Computed values

| crystal | symmetry | system | theory | net magnetic moment [μB per atom] |
|---|---|---|---|---|
| Rb3CrCl6 | I4/mmm | - | PBEsol | 0.3 |
| AlCoRuSn | P4mm, tetragonal | on the lattice of RuCoGaAl | TPSS | 0.1 |